DFT results

[Boltzmann equation in r²SCAN] orthorhombic La2InTe in Cmcm, no. 63: off-diagonal share of the lattice thermal conductivity at 300 K from r2SCAN Boltzmann transport = 2.25 %, average frequency-normalised phonon broadening at 300 K at the r2SCAN level = 0.9 %